{"formula": "HfNb2Se6", "sg": "C2/m", "case": "sheet, 1 layer", "xc": "SG4", "DOS within ~0.2 eV of E_F [states/eV per atom]": 0.612}
{"formula": "La3PdGe3 (010) surface", "sg": "Imm2", "case": "10.8 Å thick film", "xc": "hybrid DFT (HSE06)", "DOS within ~0.2 eV of E_F [states/eV per atom]": 0.716}